Simulation summary

Re3Pt intermetallic (Pm-3m, cubic) by HSE06 → electronic density of states near the Fermi level (within about 0.2 eV) 0.503 states/eV per atom, mean magnitude of the group velocity on the Fermi surface 6.923 10⁵ m/s
scandium titanium germanide Sc2TiGe (Cmcm, orthorhombic), constrained to the TiNb2Ge lattice by WC → electronic density of states near the Fermi level (within about 0.2 eV) 1.091 states/eV per atom, spin polarization near EF -6.69 %, maximum site-projected spin moment 0.919 μ_B
Ti5Si (R32) by rSCAN → electronic density of states near the Fermi level (within about 0.2 eV) 0.820 states/eV per atom
ytterbium platinum boride YbPt3B2 (P6/mmm, hexagonal) by PBEsol (remark: doubtful: two programs disagree under PBEsol) → electronic density of states near the Fermi level (within about 0.2 eV) 2.082 states/eV per atom
lanthanum palladium zinc antimonide La2Pd3ZnSb4 (P-4m2, tetragonal) by PBEsol → electronic density of states near the Fermi level (within about 0.2 eV) 0.363 states/eV per atom
IrRhNiAg intermetallic (Cmm2, orthorhombic) by BLYP → electronic density of states near the Fermi level (within about 0.2 eV) 1.451 states/eV per atom, mean magnitude of the group velocity on the Fermi surface 2.912 10⁵ m/s, spin polarization near EF -17.39 %, maximum site-projected spin moment 0.571 μ_B
NbMnPd6 intermetallic (P4/mmm, tetragonal), at a pressure of 10 GPa by LDA → electronic density of states near the Fermi level (within about 0.2 eV) 0.324 states/eV per atom, spin polarization near EF 36.31 %, maximum site-projected spin moment 3.823 μ_B
V5Pd intermetallic (C2/m, monoclinic), -1.5% equibiaxial strain in (001) by WC → electronic density of states near the Fermi level (within about 0.2 eV) 0.908 states/eV per atom